DFT results

compound, symmetry, theory, result
Ti2Co3Ni, R-3m, r2SCAN, avg. Im ε_inter for λ from 800 to 2500 nm 56
Pb2CdCl6, Pnnm, r²SCAN+rVV10, avg. Bader charge (Pb) 1.35 e; avg. Bader charge (Cd) 1.23 e; avg. Bader charge (Cl) -0.65 e